DFT results

Si(110), with one H on each top Si atom, etch step (*Si)(*SiH)2Si• + PF5(g) → (*Si)(*SiH)2SiF + PF4(g) (the dangling bond taking F from PF5), 1.25 nm² cell by r2SCAN+rVV10 (remark: its k-points omit Γ, so the gap may be too wide) → highest occupied level of the slab (before the step, relative to vacuum) -5.07 eV, lowest unoccupied level of the slab (before the step, relative to vacuum) -3.87 eV, highest occupied level of the slab (after the step, with any gaseous product gone, relative to vacuum) -5.45 eV
α-cristobalite SiO2(101) with 4.9 single silanols per nm², reaction O-AlMeCl* + H → O-AlCl(CH2)* + H2 (hydrogen abstraction by a radical; following O-H* + AlMe2Cl → O-AlMeCl* + CH4; the grafted Al is bonded to one O and one OH of the surface), 1.63 nm² cell by r2SCAN+rVV10 → highest occupied level of the slab (before the step, relative to vacuum) -7.32 eV, lowest unoccupied level of the slab (before the step, relative to vacuum) -1.82 eV, change in the cell's outward dipole (at the transition state, from the surface before the step) 0.12 e Å
β-Si3N4(0001) surface with 6.0 NH2/nm² and 6.0 NH/nm², reaction N-H* + N-InMe2* → (N)2InMe* + CH4 (later ligand exchange; following N-H* + InMe3 → N-InMe2* + CH4; the grafted In is bonded to one N and two NH2 of the surface), 1.50 nm² supercell by r2SCAN+rVV10 → highest occupied level of the slab (after the step, with any gaseous product gone, relative to vacuum) -4.31 eV, lowest unoccupied level of the slab (after the step, with any gaseous product gone, relative to vacuum) -0.79 eV, change in the cell's outward dipole (after the step, with any gaseous product gone, from the surface before the step) 0.27 e Å
Ge(111), with one H on each top Ge atom, etch step (*Ge)GeH2F + HCl(g) → *GeH + GeH2ClF(g) (HCl breaking the last Ge-Ge back bond), 1.25 nm² cell by r2SCAN+rVV10 (remark: its k-points omit Γ, so the gap may be too wide) → highest occupied level of the slab (before the step, relative to vacuum) -4.82 eV, lowest unoccupied level of the slab (before the step, relative to vacuum) -3.34 eV, highest occupied level of the slab (after the step, with any gaseous product gone, relative to vacuum) -4.69 eV